DFT results

We ran PET-MAD-S 1.6 (machine-learned potential) on Pt$_{2}$GeSi$_{2}$ (space group P2$_{1}$/m) and found that its Voigt–Reuss–Hill shear modulus is 53.09 GPa, its isotropic Young's modulus in the Voigt–Reuss–Hill (VRH) scheme is 140.1 GPa, its polycrystalline Poisson's ratio ν (Hill average) is 0.320, its polycrystalline P-wave velocity is 4.447 km s⁻¹, its shear sound speed (polycrystalline) is 2.290 km s⁻¹ and its Debye temperature from elastic constants is 296.8 K. We ran r2SCAN meta-GGA on the point defect Mg$_\text{Al}$ in Al (space group I4/mmm) (substituted fraction x = 1/36) and found that its cell length a is 2.822 angstrom, its c-axis length is 4.035 angstrom, its mean distance between the dopant and its 12 nearest neighbours is 2.861 angstrom and its relative variation of the volume per atom is 0.929 %. When Na$_{2}$TiTeO$_{6}$ (space group R3) is calculated with PBEsol+DMFT, the largest local d moment surviving at long times in the paramagnet is 0.022 μB and the instantaneous d-shell moment (maximum over sites) is 1.150 μB. When the (110) surface of MnRhSb (space group F-43m) (4.2 Å film) is calculated with SevenNet-0 (machine-learned potential), the surface energy is 1.33 J m-2. We ran DFT-LDA on a nanosheet of WMoS$_{3}$Te (space group Pm) (2L) and found that its E$_{vac}$ − E$_{VBM}$ is 6.04 eV. We ran MACE-MPA-0 (machine-learned potential) on a (110) slab of ordered Cd$_{0.75}$Hg$_{0.25}$O (space group Pmn2$_{1}$) (9.6 Å thick film) and found that its surface energy is 0.54 J m-2. We ran r2SCAN+D3(BJ)+SOC on the point defect Pt$_\text{Ge}$ (site 2 of 2) in Pd$_{2}$Ge (space group P31m) (substituted fraction x = 1/9) and found that its D(E) averaged from about 0.4 eV below to about 0.4 eV above E$_{F}$ is 0.358 states/eV per atom. We ran r2SCAN meta-GGA on the (10-10) surface of Ni3Au2CuSn6 (space group P-3m1) (7.0 Å film) and found that its electron work function is 4.28 eV. When a (010) slab of SrZnGa (space group Imm2) (11.3 Å thick film) is calculated with r2SCAN+SOC, the electron work function is 3.81 eV. When As substituting for Sn in Ti3Sn (space group Pm-3m) (1 in 8) is calculated with BEEF-vdW, the D(E) averaged from about 0.4 eV below to about 0.4 eV above E$_{F}$ is 1.483 states/eV per atom. We ran GGA-PBEsol on Si$_{2}$CGe (space group C2) and found that its average volume per atom is 14.9 A^3/atom. We ran BEEF-vdW on Pt substituting for Pb (site 2 of 2) in Pb3O4 (space group Pbam) (1 in 12) and found that its energy of substitution is 2.39 eV. When BaCuSn (space group C2/m) is calculated with N12, the computed energy band gap is 0.00 eV. When CsRbK2Pt2Te4 (space group C2) is calculated with HSE06 hybrid DFT, the shear sound speed (polycrystalline) is 1.263 km s⁻¹ and the Debye temperature from elastic constants is 128.4 K. We ran DFT-LDA on Ta3TeS (space group Cmcm) and found that its D(E) averaged from about 0.4 eV below to about 0.4 eV above E$_{F}$ is 0.611 states/eV per atom. We ran r2SCAN+rVV10 on FeBiSbF$_{8}$ (space group Cm) and found that its magnetic moment per atom is 0.36 Bohr magnetons per atom. We ran r2SCAN meta-GGA on the point defect Zn$_\text{Pd}$ in PdCu$_{5}$ (space group Cmmm) (with 16.7% zinc) and found that its D(E) averaged from about 0.4 eV below to about 0.4 eV above E$_{F}$ is 0.292 states/eV per atom. We ran DFT-LDA on the point defect S$_\text{P}$ (site 1 of 3) in In$_{8}$P$_{3}$As$_{2}$Sb$_{3}$ (space group Cm) (substituted fraction x = 1/9) (remark: doubtful: it includes the strain energy of another functional's geometry) and found that its energy of substitution is -0.46 eV. We ran r2SCAN meta-GGA on a (110) slab of Ca$_{2}$AuGa (space group Fm$\bar{3}$m) (10.2 Å thick film) and found that its average nearest-neighbor distance is 3.002 angstrom, its distance between the top and bottom atomic planes of the slab is 7.964 angstrom and its smallest interatomic separation is 2.918 angstrom. We ran SevenNet-0 (machine-learned potential) on V$_{12}$ZnHg$_{3}$N$_{2}$ (space group I4mm) and found that its E$_{f}$ is -0.15 eV per atom. We ran r2SCAN meta-GGA on the point defect Fe$_\text{Ni}$ in PtPd$_{4}$Ni$_{4}$ (space group I4/mmm) (substituted fraction x = 1/12) and found that its D(E) averaged from about 0.4 eV below to about 0.4 eV above E$_{F}$ is 0.946 states/eV per atom, its spin polarization near E$_{F}$ is -69.35 %, its total spin magnetic moment of the cell is 18.55 μB and its highest spin moment of any atom is 3.466 μB. We ran DFT-LDA on a (010) slab of Cu$_{2}$SiS$_{3}$ (space group Fdd2) (16.5 Å thick film) and found that its E$_{vac}$ − E$_{VBM}$ is 5.25 eV. When Zr$_{5}$Rh$_{4}$Cu (space group P4/mmm) is calculated with AM05, the D(E) averaged from about 0.2 eV below to about 0.2 eV above E$_{F}$ is 0.911 states/eV per atom. When the point defect Bi$_\text{Nb}$ in ferroelectric LiNbO$_{3}$ (substituted fraction x = 1/8) is calculated with HSE06 hybrid DFT, the computed largest E$_{g}$ near the Fermi energy is 3.437 eV and the computed gap between the highest occupied and lowest unoccupied levels is 3.437 eV. When undoped LiNbO3 (R3c) is measured, the band gap is 4.0 eV (approximate value).